{"compound": "adsorbate-free Mo(110)", "system": "Si atom (in SiH; bonded to H, and to 4 Mo of the surface) of the adsorbed product of the step SiH2* → SiH* + H* (earlier: SiH4 dissociates at its bond to H, then the fragment gives H to the face), coverage 0.89 × 10¹⁴ cm⁻²", "method": "r2SCAN ΔSCF on r2SCAN+rVV10 geometries", "remark": "its lab check passed, but had no case like this; the product may have lower forms", "core-level Si 2p3/2 binding energy (from the Fermi level, calibrated to one measured line) [eV]": 98.56}
{"compound": "Er-substituted polar orthorhombic Hf0.5Zr0.5O2 with Er on 18.8% of cation sites and 4.69% of the O sites vacant to compensate it", "system": "stress-free, one Hf13Zr13Er6O61 SQS, monodomain, 1 = long axis, 3 = polarization direction with fluorite as the nonpolar reference", "method": "r2SCAN+rVV10", "remark": "not checked against measurements; the polar phase is strongly distorted; a more distorted form of the stress-free polar phase is lower; functionals disagree widely", "piezoelectric constant e33 [C/m²]": -0.61}
{"compound": "gaseous Mn(MeCp)(CO)3", "system": "name: tricarbonyl(methylcyclopentadienyl)manganese", "method": "ωB97M-V//ωB97X-D3(BJ)", "remark": "a structure keeps a stray imaginary mode; the ion is at best metastable", "Mn 3d share of the extra electron's orbital in the relaxed anion [%]": 55, "C 2p share of the extra electron's orbital in the relaxed anion [%]": 27, "C 2s share of the extra electron's orbital in the relaxed anion [%]": 9, "O 2p share of the extra electron's orbital in the relaxed anion [%]": 5, "share of the extra electron's orbital in the relaxed anion that lies outside the free atoms' occupied shells [%]": 5, "root-mean-square radius of the extra electron's orbital in the relaxed anion [Å]": 1.8}
{"compound": "gaseous YCl3(PH3)", "system": "name: trichloro(phosphine)yttrium", "method": "ωB97X-D3(BJ)", "Hirshfeld charge on the Y atom [e]": 0.63, "Hirshfeld charge on each Cl atom [e]": -0.31, "Hirshfeld charge on the phosphine ligand [e]": 0.30}